Computed values

rhombohedral perovskite LaAlO3, Sr(La)-Sr(La) pair, global-minimum configuration found for each charge state by HSE06 (remark: rough, as the host's stress is far from linear; the pair may not be bound; depends on the cell's size; not checked against measurements) -> pressure coefficient of the (0/-2) transition level relative to the valence band maximum -14 meV/GPa, ∂(E_CBM − ε(0/-2))/∂P 5 meV/GPa